Crystal  Symmetry  Theory  Result
Ba3PtAu2Sb3  R32  PET-OMat-S (machine-learned potential)  single-crystal elastic constant C44 17.71 GPa; polycrystalline Poisson's ratio ν (Hill average) 0.312; longitudinal acoustic velocity (polycrystalline average) 3.134 km s⁻¹; aggregate shear-wave velocity V$_{S}$ 1.637 km s⁻¹; Θ$_{D}$ (elastic) 172.6 K
In$_{6}$NP$_{4}$As  #146  SevenNet-l3i5+D3(BJ) (machine-learned potential)  single-crystal elastic constant C44 23.59 GPa; polycrystalline Poisson's ratio ν (Hill average) 0.302; estimated Vickers hardness (empirical correlation) 4.071 GPa; longitudinal acoustic velocity (polycrystalline average) 4.252 km s⁻¹; aggregate shear-wave velocity V$_{S}$ 2.266 km s⁻¹; Θ$_{D}$ (elastic) 262.1 K